hybrid DFT (HSE06) gives the boron–hydrogen complex (B$_\text{Si}$–H$_\text{i}$) in sinoite (disilicon dinitride oxide) (charge -1, spin 1/2, about C1 symmetry, nucleus: O with 2 Si at 1.62 Å, 2.49 Å from the atom with the most spin) (remark: this charge is never the stable one) a principal component of A(¹⁷O) with the smallest absolute value of -10.4 MHz, an oxygen-17 hyperfine interaction tensor eigenvalue with the middle absolute value of -10.5 MHz, a ¹⁷O HFC principal value A$_{ii}$ (greatest in magnitude) of -19.8 MHz and a core correction A$_{1c}$ to the ¹⁷O Fermi-contact hyperfine coupling of 2.05 MHz.
BEEF-vdW on rescaled rev-vdW-DF2 geometries gives C in place of one Ru atom 2.1 Å below the Al/Ru-terminated RuAl(110) surface (C relaxes off the site) (remark: the same calculation in rev-vdW-DF2 missed its lab check on pure metals) a reaction energy for C substitution on the Ru site, consuming CH$_4$(g) and producing 2 H$_2$(g) and Ru(s) of 3.41 eV and an energy of the impurity at this site relative to the same kind of site 4.2 Å deep (negative means more stable here) of -0.85 eV.
PBE0-D3(BJ)//ωB97X-D3(BJ) predicts that the gas-phase dissociative ionization e⁻ + Zn(O2CH)2 → Zn(O2CH) + O2CH⁺ (rearranged) + 2 e⁻ (remark: not checked against measurements) has a 0 K thermochemical threshold energy of 11.94 eV.
transition-state theory on r²SCAN+rVV10 gives a single Au adatom on Al(111) (remark: this method missed its lab check on barriers) a hopping rate per path in the easiest direction at 25 °C of 7.7e+09 s⁻¹ and a hopping rate per path in the easiest direction at 100 °C of 2.2e+10 s⁻¹.
HSE06 on r²SCAN geometries predicts that a Ga atom (neighbours O at 1.85, 1.88, 1.89 and 1.92 Å; nearest metal Zn at 2.77 Å; 2.91 Å from the defect) at an O vacancy (charge +2; the missing O was bonded to 1 In and 2 Ga; nearest metals In at 1.8 Å, Ga at 2.1 Å, Ga at 2.9 Å, Zn at 3.2 Å and Ga at 3.3 Å) in amorphous In-Ga-Zn oxide (In:Ga:Zn = 1:2:1) (remark: such values missed their lab check; a learned potential made the glass) has a C_Q (e²qQ/h) of ⁷¹Ga of 14.3 MHz and an EFG asymmetry parameter η of 0.21.
transition-state theory on optB88-vdW//r²SCAN+rVV10 (no better than guessing on published processes) gives the initial uptake of Mo(CO)6 after the inhibitor bis(dimethylamino)dimethylsilane (100 Pa; a full layer wherever it stays) on bare W(110) versus amorphous Si$_3$N$_4$ with 4.3 NH$_2$ and 4.3 NH per nm² (at 10 Pa precursor) (remark: r2SCAN+rVV10 missed its lab check on sticking probabilities; first steps on ideal surfaces, not a film's selectivity; one patch of a glass that a learned potential made; the slab has a lower form; this approach missed its lab check on selectivity; uptake on W(110) is rough) a log10 of the ratio of the uptake rate on W(110) to that on Si$_3$N$_4$ at 150 °C of 3.7, a log10 of the ratio of the uptake rate on W(110) to that on Si$_3$N$_4$ at 250 °C of 2.6 and a log10 of the ratio of the uptake rate on W(110) to that on Si$_3$N$_4$ at 350 °C of 1.9.
harmonic transition-state theory on RPBE//rev-vdW-DF2 predicts that Ti(HF)NF$_2$* dissociation into TiNF$_2$* and HF* on the N/Ti-terminated TiN(100) surface (remark: a bond is so stretched that an adsorbate may be little more than its pieces; freeing the products takes more than this barrier; a reactant or product has no intact minimum) has a log10 of the forward rate constant in s⁻¹ at 200 °C of 12.9, a log10 of the forward rate constant in s⁻¹ at 300 °C of 12.9 and a log10 of the forward rate constant in s⁻¹ at 400 °C of 13.0.
hybrid DFT (HSE06) predicts that hydrogen on the nitrogen site in cubic boron nitride (BN) in F$\bar{4}$3m (-2 charge state, H relaxes to an interstitial-like position next to the vacated site) (remark: from a small supercell, whose images affect the defect strongly) has a minimum principal value of the onsite force-constant tensor Φ$_{ii}$ of the hydrogen atom of 3.5 eV/Å², a middle eigenvalue of the on-site force-constant matrix of H of 6.5 eV/Å² and an on-site IFC of H (stiffest axis) of 31.9 eV/Å².
rev-vdW-DF2//r²SCAN+rVV10 gives the reaction O-H* + Ru(cymene)(chd) → O-Ru(chd)(cymene·H)* (Ru(cymene)(chd) = (1,3-cyclohexadiene)(p-cymene)ruthenium) on amorphous SiO$_2$ surface with an OH density of 4.1 nm⁻² (simulation cell cross-section 1.45 nm²) (remark: r2SCAN+rVV10 missed its lab check on barriers; a lower path may exist; one patch of a glass that a learned potential made; the adsorbed and transition states count from slightly different forms of the surface; the reference surface relaxed to a lower form; the slab has a lower form) a transition-state energy relative to the adsorbed state of 1.39 eV.
B2GP-PLYP-D3(BJ)//ωB97X-D3(BJ) predicts that the gas-phase dissociative ionization e⁻ + Nb(NtBu)(OH)2 → Nb(OH)2 + NtBu⁺ (rearranged) + 2 e⁻ (remark: not checked against measurements) has a 0 K thermochemical threshold energy of 11.45 eV.
r²SCAN on r²SCAN+rVV10 geometries gives a Cl atom (bonded to Si of the surface) of reacted BCl3 (split into BCl2 (on N and Si) and Cl (on Si)) on pristine β-Si$_3$N$_4$(0001) (surface coverage 0.67 nm⁻²) (remark: the surface is metastable, as it has a lower form; other products may be lower) a Cl Bader charge (ground state) of -0.74 e, a Bader charge of Cl with the core hole (hole charge included) of 0.02 e and a number of electrons gained by the adsorbate on core-hole formation from Bader analysis, which overestimates the charge transfer of 0.21.
r²SCAN-D4//ωB97X-D3(BJ) predicts that the gas-phase ion-pair formation e⁻ + Si(CH2Ph)(OMe)3 → Si(OMe)3⁺ + CH2Ph⁻ + e⁻ (remark: not checked against measurements) has a 0 K thermochemical threshold energy of 8.68 eV.
HSE06 on r²SCAN geometries gives a Zn atom (bonded to 5 O; to 4 O without the defect; 3.87 Å from the defect) at an O vacancy (charge 0; the missing O was bonded to 1 In and 3 Zn; nearest metals In at 1.9 Å, Zn at 2.0 Å, Zn at 2.5 Å, Zn at 2.6 Å and Zn at 3.3 Å) in In-Zn-O in the amorphous phase (In:Zn at. ratio 1:2) (remark: such values missed their lab check; a learned potential made the glass; the structure isn't a minimum in HSE06; includes a lasting rearrangement of the glass) a ⁶⁷Zn quadrupolar coupling constant C_Q of 9.7 MHz.
r²SCAN+rVV10 predicts that SiBr$_4$ on the bare tungsten (110) surface (coverage 0.88 per nm², reacted: split into SiBr (on W) and 3 × Br (on W), 3 Br-Si bonds opened) (remark: this method missed its lab check) has a reactive chemisorption energy, gas-phase reference (negative = exothermic) of -6.79 eV.
optB88-vdW//rev-vdW-DF2 gives CH$_3$OH* on ScSi(010) (Sc/Si termination, cell with c < a < b) (remark: the same calculation in rev-vdW-DF2 missed its lab check; the program warned about an electronic state) an adsorption energy E$_{ads}$ (negative = bound) of -1.00 eV and a formation energy w.r.t. CH$_4$(g) + H$_2$O(g) + H$_2$(g) of 0.15 eV.
r²SCAN+rVV10 gives a surface Mo atom (bonded to 10 Mo, and to 2 C of the adsorbate; level with the adsorbate-free surface's top heavy atom; one of 2 alike) beside reacted C2H4 (split into C2H2 (on Mo) and 2 × H (on Mo)) on bare Mo(110) slab (surface coverage 0.89 nm⁻²) (remark: other products may be lower) a Mo-Mo bond length (min) of 2.58 Å, a maximum Mo–Mo bond length of 3.19 Å, a shortest Mo–C bond length to the adsorbate of 2.19 Å and a longest Mo–C(ads) bond length of 2.23 Å.